crystal & space group & system & functional & remark & result \\
\hline
sinoite (Si$_{2}$N$_{2}$O) & - & oxygen-hydrogen pair (O$_{\mathrm{N}}$–H$_{\mathrm{i}}$), charge 0, atom: Si with 1 H at 1.46 Å, 1 O at 1.62 Å and 2 N at 1.74 Å, 1.5 Å from the defect & HSE06 ΔSCF on r2SCAN geometries & such values missed their lab check; the frozen core may make Si's shifts 10 to 20% too large & Si 2p BE shift vs. pristine crystal -0.56 eV \\
AsH$_{3}$/m-ZrO$_{2}$(-111) adsorption system, fluorinated surface with 18.0 fluorine atoms/nm² & - & undissociated, 0.75 molecules/nm² & ωB97M-V//r2SCAN+rVV10 & not checked against measurements; the surface is metastable, as it has a lower form; a bond of the surface opens & adsorption energy, negative when adsorption is favourable -0.54 eV \\
O vacancy occupied by a single H atom in amorphous In-Ga-Zn-O (In:Ga:Zn = 1:1:2) & - & average over sites & HSE06 (relaxed in HSE06) & a learned potential made the glass; not checked against measurements & energy change per H on filling the vacancy from H$_{2}$ gas (negative if energy is released), charge state 0 when empty and +1 when filled, E$_{F}$ = E$_{C}$ -0.17 eV; energy change per H on filling the vacancy from H$_{2}$ gas (negative if energy is released), charge state +2 when empty and +1 when filled, E$_{F}$ = E$_{C}$ -0.58 eV \\
P42/nmc-phase ZrO$_{2}$ whose cation sites are 6.25% Tb and whose O sites are 1.56% vacant, the vacancies compensating the dopant & - & zero external stress, random alloy modelled by one Zr$_{30}$Tb$_{2}$O$_{63}$ SQS & HSE & not checked against measurements; 4f levels left out & theoretical energy band gap (counting any defect levels) 5.68 eV \\
H interstitial in an amorphous Ga-Zn mixed oxide (Ga:Zn = 1:5 by moles of metal) & - & charge state q = +1, hydroxyl with r(O–Zn) = 1.94, 2.01, 2.10 Å and r(H···O) = 1.67 Å to the next O & r²SCAN & a learned potential made the glass; this method's wavenumbers just missed their lab check & ω(O-H), harmonic stretch 3119 cm-1; r(O–H) 0.994 Å; net Bader charge of H 0.63 e \\
amorphous indium gallium zinc oxide with an atomic ratio of In:Ga:Zn = 2:1:3 & - & Zn atom (bonded to 5 O; 2.99 Å from the defect) at interstitial H (charge -1; as H on metal; nearest metals Zn at 1.6 Å, Zn at 1.9 Å, Zn at 2.1 Å, Zn at 2.3 Å and Zn at 3.0 Å) & LAK on r2SCAN geometries & such values missed their lab check; a learned potential made the glass; usually not the lowest form at this charge & nuclear quadrupole coupling constant C_Q of ⁶⁷Zn -17.6 MHz \\
Co2 Si2 Zr1 & I4/mmm & - & PBEsol + Boltzmann transport & the same calculation in r2SCAN missed its lab check & electron mean free path in the a direction at 295 K, as the ρλ product over the electron-phonon resistivity 9.30 nm; electron mean free path λ along c at 295 K, from the ρλ product and the phonon-limited resistivity 11.3 nm; electron mean free path along [100], weighted by contribution to the current, at 295 K 10.6 nm; λ$_{e}$ along c (current-weighted, T = 295 K) 11.7 nm \\
SiH$_{2}$Cl$_{2}$/C54-TiSi$_{2}$(111) (Si-terminated) & - & - & rev-vdW-DF2 & this method missed its lab check on binding energies; some starts fell apart, so it may be short-lived & ΔG$_{ads}$ (harmonic approximation, 200 °C, 10 Pa) 0.71 eV; ΔG$_{ads}$ (harmonic approximation, 300 °C, 10 Pa) 0.96 eV; ΔG$_{ads}$ (harmonic approximation, 400 °C, 10 Pa) 1.20 eV \\
amorphous HfO$_{2}$ surface with an OH density of 6.7 nm⁻² & - & reaction C5H9O2* + H* → tBuCOOH at a full inhibitor layer of pivalic acid (bound by tBuCOOH + OH* → C5H9O2* + H2O; 3.3 per nm²), supercell area of 1.19 nm² & transition-state theory on HSE06-D3(BJ)//r2SCAN+rVV10 & r2SCAN+rVV10 missed its lab check on layers' densities and losses; from a constrained structure, not a true saddle; one patch of a glass that a learned potential made; with estimated vibrations & Arrhenius E$_{a}$,fwd at 250 °C 0.84 eV; log10 of the forward reaction rate constant in s⁻¹, T = 250 °C 5.4 \\
F on O's site in amorphous In-Ga-Zn oxide (In:Ga:Zn = 1:1:4) & - & at an O site originally bonded to Ga at 1.86 Å, Zn at 2.06 Å, In at 2.09 Å, Fermi level at the conduction band minimum, against ½F2 and ½O2 & DD-PBE0 & a learned potential made the glass; not checked against measurements; one site in one model; may include the glass's own relaxation & formation energy in charge state +1 -0.73 eV \\
SrPd5 & P6/mmm & (11-20) top surface, current along [0001], single crystal with fully diffuse surfaces & r2SCAN + a Boltzmann size-effect model & not checked against measurements; its bulk resistivity comes from a calculation that missed its lab check & resistivity of a 5 nm wide square wire at 295 K 26.3 μΩ·cm; resistivity of a 10 nm wide square wire at 295 K 21.9 μΩ·cm; resistivity of a 20 nm wide square wire at 295 K 19.5 μΩ·cm \\
Hf$_{0.5}$Zr$_{0.5}$O$_{2}$:Fe (Pca2₁, 12.5% cation-site substitution, 3.12% of O sites vacant for charge balance) & - & zero external stress, one Hf$_{14}$Zr$_{14}$Fe$_{4}$O$_{62}$ SQS supercell, one domain, index 1 for the long axis and 3 for the polar axis, pointing along P relative to fluorite & GGA-PBEsol & not checked against measurements & elastic stiffness coefficient c44 (Voigt notation) 68 GPa; elastic stiffness coefficient c55 (Voigt notation) 50 GPa; elastic stiffness coefficient c66 (Voigt notation) 83 GPa \\
stack of MoSe2, WSe2 and WSe2 (bottom to top) in AbA BaB CbC stacking & - & stacking sequence read from the bottom up, capital letters denote anions, lattice-matched by strain & DFT-LDA & not checked against measurements & interlayer distance between the facing atomic planes of layers 1 and 2 from the bottom 3.056 Å; interlayer distance between the facing atomic planes of layers 2 and 3 from the bottom 3.084 Å \\
bare β-Ga2O3(010) & - & C atom (in C2H5S; bonded to 3 H and C) of reacted EtSH (split into C2H5S (on Ga) and H (on O)), coverage 0.73 per nm² & r2SCAN ΔSCF on r2SCAN+rVV10 geometries & not checked against measurements; the surface is metastable, as it has a lower form; other products may be lower & ΔE$_{B}$(C 1s) relative to C bonded to 3 H and C in C2H5SH(g) -0.23 eV; initial-state part of the C 1s shift (relative to C bonded to 3 H and C in gaseous EtSH) 0.83 eV; final-state (screening) part of the C 1s shift (relative to C bonded to 3 H and C in gaseous EtSH) -1.06 eV \\
surface reaction CH$_{2}$CH(ads) + O(ads) → CH$_{2}$C(ads) + OH(ads) on Co(0001) & - & - & harmonic transition-state theory on optB88-vdW//rev-vdW-DF2 & the same calculation in rev-vdW-DF2 missed its lab check on barriers & log10 of the forward rate constant in s⁻¹ at 200 °C, per site at unit coverages 2.9; log10 of the forward rate constant in s⁻¹ at 300 °C, per site at unit coverages 4.7; log10 of the forward rate constant in s⁻¹ at 400 °C, per site at unit coverages 6.0; 300 °C reverse rate constant per site at unit coverages, log10(k/s⁻¹) 4.5 \\
methylated amorphous SiO2 (a model of SiOCH), with 2.8 Si-CH3 and 1.4 OH per nm², carrying the product of O-H* + Mo(NtBu)2(NMe2)2 → O-Mo(NtBu)2(NMe2)* + HNMe2 & - & reaction Mo(NtBu)2(NMe2)* + H2 → MoH(NtBu)(NHtBu)(NMe2)*, 1.45 nm² cell, gas at 10 Pa & transition-state theory on HSE06-D3(BJ)//r2SCAN+rVV10 & not checked against measurements; one patch of a glass that a learned potential made; the reference surface relaxed to a lower form; the slab may have a lower form; with estimated vibrations & log10 of the rate constant from the adsorbed state in s⁻¹ at 250 °C -4.0 \\
reaction Al(CH3CH(CH2)CH3)3I* + TiI3* → Al(CH3CH(CH2)CH3)2I* + Ti(CH3CH(CH2)CH3)I3* on Al-terminated γ-TiAl(110) & - & - & RPBE//rev-vdW-DF2 & this method puts whole depositions too far uphill & energy change of the surface reaction, each species adsorbed on its own 0.23 eV \\
amorphous Ta$_{2}$O$_{5}$ surface with an OH density of 4.7 nm⁻² & - & reaction MoOCl4 → MoOCl3* + Cl* (with one of the surface's O pulled off it and onto the Mo), supercell area of 1.27 nm² & r2SCAN+rVV10 & not checked against measurements; one patch of a glass that a learned potential made; other bonds change too; the slab has a lower form & ΔE, separated reactants → adsorbed products -1.87 eV \\
C1 Nb1 & Fm-3m & (111) surface plane, relaxed 1×1 slab, thickness 15.5 Å, interlayer spacing at the cut 1.29 Å, one side C-terminated and the other Nb-terminated & r²SCAN & - & E$_{vac}$ − E$_{F}$ (on the side cut with C outermost) 7.23 eV; E$_{vac}$ − E$_{F}$ (on the side cut with Nb outermost) 4.50 eV \\
2H-AlN & - & nitrogen antisite on the aluminum site (N$_{\mathrm{Al}}$), charge +3, spin 1/2, about Cs symmetry, nucleus: Al with 4 N at 1.88 to 1.91 Å, 4.77 Å from the atom with the most spin, mean of 2 alike & PBEsol on HSE06 geometries & the isotropic part lacks core polarization & ²⁷Al Fermi contact coupling A$_{iso}$ 2.12 MHz; ²⁷Al anisotropic hyperfine constant b (A∥ = a + 2b) 0.23 MHz \\
Pca2₁ HfO$_{2}$ with La on 3.12% and Ta on 3.12% of the cation sites & - & zero external stress, one Hf$_{30}$LaTaO$_{64}$ SQS supercell, one domain, index 1 for the long axis and 3 for the polar axis, pointing along P relative to fluorite & GGA-PBEsol & not checked against measurements & piezoelectric modulus e$_{33}$ -1.43 C m⁻²; piezoelectric modulus e$_{31}$ -1.72 C m⁻²; piezoelectric modulus e$_{32}$ -1.42 C m⁻²; piezoelectric modulus e$_{15}$ -0.24 C m⁻²; piezoelectric modulus e$_{24}$ 0.71 C m⁻² \\
low-density a-InGaZnO$_{4}$ model with ρ = 5.53 g·cm⁻³ & - & O atom (bonded to 3 Ga; 3.06 Å from the defect) at an O vacancy (charge 0; the missing O was bonded to 1 In, 1 Ga and 2 Zn; nearest metals In at 1.9 Å, Zn at 2.0 Å, Zn at 2.2 Å, Ga at 2.3 Å and Zn at 3.6 Å) & r²SCAN & such values missed their lab check; a learned potential made the glass & ¹⁷O NMR quadrupolar coupling parameter C_Q 5.36 MHz; asymmetry parameter η of the electric field gradient tensor 0.08 \\
gas-phase dissociative electron attachment e⁻ + Rh(EtCp) → Rh⁻ + EtCp & - & - & r2SCAN-D4//ωB97X-D3(BJ) & not checked against measurements; an atom's spin-orbit lowering may be too small & E$_{th}$ (thermochemical, 0 K) 2.04 eV \\
Ga1 Sb1 & F-43m & cleavage fracture on (110) planes, cleaved between atomic layers 2.17 Å apart, each surface terminated by both Ga and Sb & r²SCAN & - & decohesion energy without relaxation at a separation of 1.05 Å beyond the equilibrium interplanar spacing 1.049 J/m2; decohesion energy without relaxation at a separation of 1.4 Å beyond the equilibrium interplanar spacing 1.381 J/m2; decohesion energy without relaxation at a separation of 1.9 Å beyond the equilibrium interplanar spacing 1.686 J/m2; decohesion energy without relaxation at a separation of 2.6 Å beyond the equilibrium interplanar spacing 1.879 J/m2; decohesion energy without relaxation at a separation of 3.6 Å beyond the equilibrium interplanar spacing 1.951 J/m2; rigid separation energy in the large-separation limit 1.974 J/m2 \\
Pca2₁ ZrO$_{2}$ with Sc on 3.12% and Nb on 3.12% of the cation sites & - & σ = 0, Zr$_{30}$ScNbO$_{64}$ SQS (one configuration), homogeneous P reversal through P4_2/nmc & r2SCAN+rVV10 & - & anion switching displacement relative to the cations (mean) 0.574 Å; effective charge of an anion over its travel -1.97 e \\
isolated Mo⁰–Cs⁰ atom pair & - & lowest state found, positive when the dipole vector (− to +) points toward Cs & scalar-relativistic r2SCAN & - & dipole moment at R = 2.4 Å 6.32 D; dipole moment at R = 2.6 Å 6.54 D; dipole moment at R = 2.8 Å 6.66 D; dipole moment at R = 3 Å 6.62 D \\
(Mg, Ge)-codoped w-AlN with Mg on 8.33% and Ge on 8.33% of cation sites & - & zero external stress, random alloy modelled by one Al$_{40}$Mg$_{4}$Ge$_{4}$N$_{48}$ SQS & r2SCAN+rVV10 & not checked against measurements & a 3.125 Å; lattice constant c 5.010 Å \\
gaseous Nb(NtBu)Br2⁺ & - & cation of: dibromo(tert-butylimido)niobium & ωB97M-V//ωB97X-D3(BJ) & - & spin multiplicity of the ground state 1 \\
parallel bilayer of H-MoTe2 in AbA AbA stacking & - & anion sites in capitals, lowest plane first, at a biaxial strain of +4% & DFT-LDA & not checked against measurements & ΔE relative to AbA BcB stacking 113.08 meV per unit cell; vdW gap d$_{vdW}$ (atomic plane to atomic plane) 4.175 Å \\
hexagonal GaN & - & vanadium-for-gallium substitution & DD-RSH-CAM & this method missed its lab check on levels & photoluminescence linewidth at 300 K for recombination of a conduction-band electron with the defect in charge state +1 0.64 eV \\
the reactant complex of the gas-phase ligand exchange RuCl4 + SiH3N(CH3)2 → Ru(N(CH3)2)Cl3 + SiH3Cl & - & singlet & PW6B95-D3(BJ)//ωB97X-D3(BJ) & not checked against measurements; a ground state's spin is unsure & enthalpy change from the free reactants at 298 K -81.5 kJ mol⁻¹ \\
gaseous Rh(allyl)2 & - & name: bis(allyl)rhodium & ωB97M-V//ωB97X-D3(BJ) & - & energy of the optimised anion relative to the vertically formed anion -0.22 eV \\